rigid-ion Morse (force field) gives orthorhombic O₈Si₃Sn (space group Cmmm) a volume of 9 Å³ per atom.

DFT (PBEsol) predicts that B20 NiSi (space group P213) (+2% biaxial strain in the (001) plane, other dimensions held) has a density of states within about 0.2 eV of the Fermi level of 0.369 states/eV per atom.

PBE0@PBE gives cubic Li₅OSb (space group F4̄3m) (using the Li₅BiO cell parameters) a calculated band gap of 1.9 eV.

PBE+D3(BJ) predicts that monoclinic S₅Se₃W₄ (space group Pm) (Pm ordered phase, 40% dissimilar pairs) has a volume of 18 Å³ per atom.